According to DFT-r2SCAN, a (111)-oriented surface of CsAuSn2 (Fd-3m) has a γ_surf of 0.40 J/m². According to r2SCAN+rVV10, a (22-1)-oriented surface of Fe7Ge (C2/m) has a γ_surf of 2.57 J/m². In experiments on Ge (Fd-3m), the surface energy is 1.06 J/m² ({111} implied). According to DFT-r2SCAN, the (101) surface of Ge (P43212) has a γ_surf of 0.78 J/m². According to DFT-r2SCAN, a (010)-oriented surface of K5SiP3 (P21/c) has a γ_surf of 0.23 J/m².